Simulation summary

crystal	case	functional	remark	segregation energy from interstitial solution in bulk tungsten to the energetically most favourable site (negative if bound) [eV]
oxygen solute at the Σ5 (310)[001] coincidence-site-lattice symmetric tilt boundary in bcc tungsten	one solute per 0.79 nm² of boundary area	DFT-r2SCAN	this method missed its lab check	-2.74